Crystal & Space group & System & Theory & Result \\
\hline
HfAgZn & - & (100)-oriented slab, ~8 Å thick, indexed on the ordered crystal's axes, outermost Ag replaced by Pd & vdW-DF2 & average DOS within approximately ±0.2 eV of the Fermi level 0.746 states/eV per atom \\
SrPd₂Si₂ (100) surface & I4/mmm & 8.5 Å thick film & HSEsol & average DOS within approximately ±0.2 eV of the Fermi level 0.470 states/eV per atom \\
Ti₄InSnC₂ & P6̄m2 & - & SG4 & average DOS within approximately ±0.2 eV of the Fermi level 0.385 states/eV per atom \\
La₃Ni₂Ge₂ (100) surface & Immm & 4.3 Å thick film & DFT (PBEsol) & average DOS within approximately ±0.2 eV of the Fermi level 1.150 states/eV per atom \\
Hf₄O (010) surface & Fdd2 & 13.9 Å thick film & r2SCAN+rVV10 & average DOS within approximately ±0.2 eV of the Fermi level 0.758 states/eV per atom \\
ZrMoTe₄ & Cm & - & v2-sregTM & average DOS within approximately ±0.2 eV of the Fermi level 0.595 states/eV per atom \\
TiSi2-type titanium digermanide (110) surface & - & 8.6 Å thick film & DFT (PBEsol) & average DOS within approximately ±0.2 eV of the Fermi level 0.584 states/eV per atom \\
BaSrPdAl & R3m & - & DFT (r2SCAN) & average DOS within approximately ±0.2 eV of the Fermi level 0.952 states/eV per atom; average vF 3.185 10⁵ m/s \\
Sc5ZrIn4 & P4/mmm & (110) surface, 4.6 Å film & DFT (r2SCAN) & average DOS within approximately ±0.2 eV of the Fermi level 1.051 states/eV per atom \\
Cu₄Al & - & (110)-oriented slab, parent-cubic {210} orientation, with a thickness of about 12 Å & DFT (PBEsol) & average DOS within approximately ±0.2 eV of the Fermi level 0.320 states/eV per atom \\
TiCu₂ (101̄0) surface & P6/mmm & 14.5 Å thick film & r2SCAN+D3(BJ)-ATM & average DOS within approximately ±0.2 eV of the Fermi level 0.741 states/eV per atom \\
ScCuIn (112̄0) surface & P6₃/mmc & 9.0 Å thick film & BEEF-vdW & average DOS within approximately ±0.2 eV of the Fermi level 0.913 states/eV per atom \\